Simulation summary

HSE06 predicts that AcCrPoO6 in P-31c has a theoretical band gap of 2.00 eV.

HSE06 predicts that monoclinic Cr₂Se₆Tl₂U in #12 has a theoretical band gap of 0.99 eV.